| formula | symmetry | experiment | functional | theoretical electronic band gap [eV] |
|---|---|---|---|---|
| Al2NiSiO6 | R3, no. 146 | - | r2SCAN+U | 4.5 |
| Be3ZnSe4 | Amm2, no. 38 | - | HSE06 | 3.3 |
| Mg22ScY6 | R3m, no. 160 | - | r2SCAN | 0.0 |
| NiSi (nickel monosilicide) | Immm, no. 71 | NiSi (Pnma): band gap 0 eV (metallic, no gap) | r2SCAN | 0.0 |
| CdP2O6N2H6 | P-3 | - | HSE06 | 5.9 |
| YLa2CsTe4 | R-3m, no. 166 | - | r2SCAN+rVV10 | 0.0 |
| Co2MnNb | P4/mmm, no. 123 | - | r2SCAN | 0.0 |
| Ag3SbSe2S2 | C2, no. 5 | - | DD-RSH-CAM with spin-orbit coupling | 1.2 |
| Ba2La3Pt3 | P63/mcm | - | r2SCAN+rVV10 | 0.0 |
| AlLi3O3 | C222_1, no. 20 | - | GW (G0W0@r2SCAN) | 8.3 |
| Li3Ba2AgTe4 | Pmc21 | - | HSE06 | 2.3 |
| TaCu3Te2Se2 | F-43m, no. 216 | - | HSE06 | 2.0 |
| GaBe2Ge2N5 | P2_1, no. 4 | - | r2SCAN | 3.6 |
| SnGeO2F4 | P-1 | - | HSE06 | 4.2 |
| Ga2SbS2 | P-3, no. 147 | - | HSE06 | 0.3 |
| chalcopyrite cadmium germanium arsenide | - | band gap 0.53 eV | HSEsol | 0.5 |